Calculated properties

With r2SCAN+SOC, we obtain for a neutral carbon monovacancy in a sheet of tantalum carbosulfide (calculated in a cell of 35 atoms) a density of electronic states g(E) within roughly 0.4 eV on either side of the Fermi level of 0.310 states/eV per atom.

Calculations on Ta2Nb7 (C2/m) with DFT-r2SCAN yield a shortest nearest-neighbor distance of 2.826 angstrom.

Calculations on Y4Ni2AlGa (P4/mmm) with DFT (LDA) yield a density of electronic states g(E) within roughly 0.4 eV on either side of the Fermi level of 0.661 states/eV per atom.

With DFT-HSE06, we obtain for indium substituting for cobalt in CaF2-type cobalt disilicide (1/16 substitution) an energy of substitution of 3.71 eV.

With SOGGA, we obtain for the (001) surface of Sc2MnC2 (C2/m) (10.8 Å film) (remark: doubtful: it includes the strain energy of another functional's geometry) a surface formation energy of 2.28 J/m^2.

With DFT-HSE06, we obtain for the (100) surface of ScPd5Ag2 (I4/mmm) (8.0 Å film) a density of electronic states g(E) within roughly 0.2 eV on either side of the Fermi level of 0.279 states/eV per atom.

Calculations on a (001)-oriented surface of orthorhombic TlO4Cl (11.2-Å-thick slab) with DFT-r2SCAN yield a surface formation energy of 0.11 J/m^2.

With r2SCAN+D3(BJ), we obtain for a (100)-oriented surface of YB2C (#55) (10.0-Å-thick slab) a surface formation energy of 2.75 J/m^2.

Calculations on nickel substituting for aluminum in LaYAl2 (#225) (1/16 substitution) with DFT (LDA) (remark: doubtful: it includes the strain energy of another functional's geometry) yield an energy of substitution of 1.11 eV.

Calculations on Zn3CdSSe2Te (#46) with r2SCAN+rVV10 (remark: doubtful: it includes the strain energy of another functional's geometry) yield a ΔE_f of -0.71 eV per atom.

Calculations on nickel substituting for germanium in chalcopyrite magnesium germanium phosphide (1/8 substitution) with DFT-HSE06 (remark: doubtful: a hybrid seldom loses a moment, so this one has probably kept a false state from its start) yield a theoretical largest E_g near the Fermi energy of 0.989 eV, a theoretical energy of the lowest unoccupied state relative to the highest occupied state of 0.000 eV, a total spin magnetic moment of the cell of 0.000 μB and a largest on-site spin moment of 0.003 μB. When undoped MgGeP2 (sphalerite, F-43m) is measured, the band gap is 2.0 eV.

With r2SCAN+D3(BJ), we obtain for tin substituting for gallium in CaRh2GaSi (#107) (1/5 substitution) an energy of substitution of 0.46 eV.

With evGW0@r2SCAN, we obtain for selenium substituting for sulfur (site 2 of 3) in arsenic pentasulfide (#15) (dopant: Se, 10%) a theoretical largest E_g near the Fermi energy of 2.370 eV and a theoretical energy of the lowest unoccupied state relative to the highest occupied state of 2.370 eV. Experimentally, undoped As2S5 (amorphous) has an optical gap of 2.2 eV (optical absorption edge).

With DFT-HSE06, we obtain for a neutral titanium-on-molybdenum antisite (next to 8 Mo) in Ti2VMo5 (#139) (32-atom supercell, elemental reference states) (remark: doubtful: it includes the strain energy of another functional's geometry) an energy of formation of 0.47 eV.

Calculations on NaLiZnO2 (#12) with MACE-MPA-0+D3(BJ) (machine-learned potential) (remark: doubtful: it relaxed to a cell whose proportions differ from the given one's by over 8%; without LO-TO splitting) yield a highest-frequency Γ mode without LO–TO splitting of 608 cm⁻¹.

With DFT-r2SCAN, we obtain for Nb2IrCo3 (#194) a lattice constant a of 4.770 angstrom and a lattice parameter c of 8.072 angstrom.